Simulation summary

GeH₄ adsorbate on a clean TiSi₂(001) substrate (C54 phase), coverage 0.64 × 10¹⁴ cm⁻², molecular state by rev-vdW-DF2 (remark: partly dissociated, with a bond stretched by over 18%; the thin slab distorts; the surface is metastable, as it has a lower form; at best metastable, as a reacted form is lower in r2SCAN+rVV10) → minimum H-Ti distance between adsorbate H and surface Ti 1.88 Å
amorphous InGaZnO₄ cooled from the melt at 3 K/ps, In atom (bonded to 5 O; 3.68 Å from the defect) at interstitial H (charge -1; as H on metal; nearest metals Ga at 1.6 Å, Zn at 2.0 Å, Zn at 2.4 Å, Ga at 3.1 Å and Zn at 3.1 Å) by LAK on r²SCAN geometries (remark: such values missed their lab check, which had only other elements; a learned potential made the glass; usually not the lowest form at this charge) → quadrupole coupling constant C_Q of ¹¹⁵In -272 MHz